Computed values

When the reaction O-H* + Si(nBu)(OH)3 → O-Si(nBu)(OH)2* + H2O (Si(nBu)(OH)3 = butyltrihydroxysilane) on methylated a-SiO2 (SiOCH model) with 2.8 Si-CH3 and 1.4 OH per nm² (A = 1.45 nm² per cell) is calculated with r²SCAN+rVV10 (remark: one patch of a glass that a learned potential made; the slab may have a lower form), the length of the new Si-O bond in the product is 1.64 Å. We ran r²SCAN+rVV10 on the etch step (*Si)2(*SiH)Si(OH) + H2O(g) → (*Si)(*SiH)Si(OH)2 + *SiH (H2O breaking the Si-Si back bond) on Si(100)-(2×1), with one OH and one H on each dimer, and every OH on the same side of the row (1.18 nm² cell) and found that its length of the new Si-O bond in the product is 1.64 Å and its length of the new Si-H bond in the product is 1.49 Å.